DFT results

When a (100)-oriented surface of KGaGeTe4 (space group I-4) (against: TiO2) is calculated with band alignment in G0W0 (on r2SCAN's bands), the barrier for holes from rutile TiO2 by G0W0 is -1.57 eV and the limiting barrier from rutile TiO2 by G0W0 is -1.57 eV. When Nd2Cu2Cd (space group P4/mbm) is calculated with r2SCAN, the density is 7.68 g/cm³, the energy above competing phases is 13 meV/atom and the states at Fermi level is 0.89 per eV per atom. We ran r2SCAN on a (010)-oriented surface of marcasite RuP2 and found that its surface energy is 1.72 J/m². When BiTe3 (space group C2) is calculated with r2SCAN+rVV10, the net moment is 0.00 μB per atom. We ran r2SCAN+rVV10 on YAuS2 (space group P6_3/mmc) and found that its net moment is 0.00 μB per atom. We ran VASP (PBE, one k-point) on the Te–Ga pair in 4-µm-thick silicon with a doping concentration of 6×10¹⁴ cm⁻³ and found that its first level above the valence edge is 0.836 eV, its last level's depth under the conduction edge is 0.318 eV and its log10 of the dark current is -19.4 A/cm². When Si: silicon with 1 B and 3 N added, and 3 Si removed, structure acd7cf is calculated with r2SCAN, the energy from the start is -0.73 eV. We ran r2SCAN on the neutral Si vacancy in reidite (ZrSiO4) (space group I4_1/a) (Si-rich) and found that its defect formation energy is 13.93 eV.